silylation channel of the gas-phase MoOF$_4$ + Si$_2$H$_6$ reaction leading to MoO(SiH$_3$)F$_3$ + SiH$_3$F
functional: r²SCAN-D4//ωB97X-D3(BJ)
remark: not checked against measurements
ΔH$_{rxn}$ at 298 K: -9.1 kJ mol⁻¹

vapor-phase conversion of NbCl$_5$ and BH$_3$ into NbHCl$_4$ and BH$_2$Cl by exchange of ligands
functional: r²SCAN-D4//ωB97X-D3(BJ)
remark: not checked against measurements
ΔH$_{rxn}$ at 298 K: 10.6 kJ mol⁻¹